First-principles data

crystal  symmetry  functional  remark  result
Rb2OsO4  I-42m  GGA-PBEsol  -  orientationally averaged electronic relative permittivity ε_r,∞ 2.496; long-wavelength index of refraction (isotropic average) 1.580
RbKBa₄Bi₂O₁₀  C2/m, no. 12  GGA-PBEsol  -  orientationally averaged electronic relative permittivity ε_r,∞ 4.372; long-wavelength index of refraction (isotropic average) 2.091
Cs5AuP2  R-3m  GGA-PBEsol  doubtful  orientationally averaged electronic relative permittivity ε_r,∞ 7.969; long-wavelength index of refraction (isotropic average) 2.823
Sr₆ZrO₈  Fm-3m, no. 225  GGA-PBEsol  -  orientationally averaged electronic relative permittivity ε_r,∞ 3.698; long-wavelength index of refraction (isotropic average) 1.923; birefringence Δn (n_e − n_o) 0.000
CaMg₅P₄  P-3m1, no. 164  DFT-LDA  -  orientationally averaged electronic relative permittivity ε_r,∞ 8.758; long-wavelength index of refraction (isotropic average) 2.959
CsNa₂TaSe₂S₂  Fmm2, no. 42  GGA-PBEsol  -  orientationally averaged electronic relative permittivity ε_r,∞ 4.344; long-wavelength index of refraction (isotropic average) 2.084
CuSbSF2  Cmcm  GGA-PBEsol  -  orientationally averaged electronic relative permittivity ε_r,∞ 6.299; long-wavelength index of refraction (isotropic average) 2.510
AlSiS₃  P-31m, no. 162  GGA-PBEsol  -  orientationally averaged electronic relative permittivity ε_r,∞ 7.080; long-wavelength index of refraction (isotropic average) 2.661
strontium pyrophosphate  C2/m, no. 12  HLE16  -  orientationally averaged electronic relative permittivity ε_r,∞ 2.364; long-wavelength index of refraction (isotropic average) 1.537
RaCaScSbO₆  F-43m, no. 216  GGA-PBEsol  -  orientationally averaged electronic relative permittivity ε_r,∞ 4.465; long-wavelength index of refraction (isotropic average) 2.113; birefringence Δn (n_e − n_o) 0.000
Li4Si2TeSe4S  Cm  AK13  -  orientationally averaged electronic relative permittivity ε_r,∞ 4.308; long-wavelength index of refraction (isotropic average) 2.075
LiAlSiGeO₆  P2, no. 3  HLE16  -  orientationally averaged electronic relative permittivity ε_r,∞ 2.172; long-wavelength index of refraction (isotropic average) 1.474
HfTiNi₂Si₂  P-4m2, no. 115  GGA-PBEsol  doubtful  orientationally averaged electronic relative permittivity ε_r,∞ 20.72; long-wavelength index of refraction (isotropic average) 4.552
pyrite-type zinc diselenide  Pa-3, no. 205  GGA-PBEsol  doubtful  orientationally averaged electronic relative permittivity ε_r,∞ 13.82; long-wavelength index of refraction (isotropic average) 3.718
Sc₃Cd₂InO₈  Cm, no. 8  r2SCAN+D3(BJ)  -  orientationally averaged electronic relative permittivity ε_r,∞ 4.348; long-wavelength index of refraction (isotropic average) 2.085
LiAgHgBr4  I-4  GGA-PBEsol  -  orientationally averaged electronic relative permittivity ε_r,∞ 4.307; long-wavelength index of refraction (isotropic average) 2.075
Zn₂MgCdS₃Se  Pm, no. 6  GGA-PBEsol  -  orientationally averaged electronic relative permittivity ε_r,∞ 5.864; long-wavelength index of refraction (isotropic average) 2.422
RbCdInCl₆  P312, no. 149  N12  -  orientationally averaged electronic relative permittivity ε_r,∞ 2.659; long-wavelength index of refraction (isotropic average) 1.631; birefringence Δn (n_e − n_o) -0.120
MgAlNO  Pca2₁, no. 29  GGA-PBEsol  -  orientationally averaged electronic relative permittivity ε_r,∞ 3.806; long-wavelength index of refraction (isotropic average) 1.951
Te2AsPS  C2/m  r2SCAN+D3(BJ)  doubtful  orientationally averaged electronic relative permittivity ε_r,∞ 33.19; long-wavelength index of refraction (isotropic average) 5.761
RbLiSnF₆  P312, no. 149  SOGGA  -  orientationally averaged electronic relative permittivity ε_r,∞ 1.956; long-wavelength index of refraction (isotropic average) 1.399; birefringence Δn (n_e − n_o) -0.015
Li₂PbGeCl₆  R3, no. 146  GGA-PBEsol  -  orientationally averaged electronic relative permittivity ε_r,∞ 4.118; long-wavelength index of refraction (isotropic average) 2.029; birefringence Δn (n_e − n_o) -0.012
CsTlSe₂  I4/mcm, no. 140  GGA-PBEsol  doubtful  orientationally averaged electronic relative permittivity ε_r,∞ 6.708; long-wavelength index of refraction (isotropic average) 2.590
Zn₆SiGe₂O₁₂  P1, no. 1  r2SCAN meta-GGA  -  orientationally averaged electronic relative permittivity ε_r,∞ 3.181; long-wavelength index of refraction (isotropic average) 1.784
BaSrS2O8  P-3m1  EV93  -  orientationally averaged electronic relative permittivity ε_r,∞ 2.384; long-wavelength index of refraction (isotropic average) 1.544
CaAlAsO  P63mc  HLE16  -  orientationally averaged electronic relative permittivity ε_r,∞ 5.604; long-wavelength index of refraction (isotropic average) 2.367; birefringence Δn (n_e − n_o) -0.417
Al3GaO4  C2  AK13  -  orientationally averaged electronic relative permittivity ε_r,∞ 3.800; long-wavelength index of refraction (isotropic average) 1.949
Cs₂CaZn₂Se₄  C2/m, no. 12  GGA-PBEsol  -  orientationally averaged electronic relative permittivity ε_r,∞ 5.348; long-wavelength index of refraction (isotropic average) 2.312
CsClF₆  R-3m, no. 166  SG4  -  orientationally averaged electronic relative permittivity ε_r,∞ 2.390; long-wavelength index of refraction (isotropic average) 1.546; birefringence Δn (n_e − n_o) 0.005
Ag₃La₂GaO₆  C2/m, no. 12  GGA-PBEsol  -  orientationally averaged electronic relative permittivity ε_r,∞ 5.576; long-wavelength index of refraction (isotropic average) 2.361
Na₄In₄As₃P  P1, no. 1  GGA-PBEsol  doubtful  orientationally averaged electronic relative permittivity ε_r,∞ 12.43; long-wavelength index of refraction (isotropic average) 3.526
YScIn4N6  C2/m  GGA-PBEsol  doubtful  orientationally averaged electronic relative permittivity ε_r,∞ 9.965; long-wavelength index of refraction (isotropic average) 3.157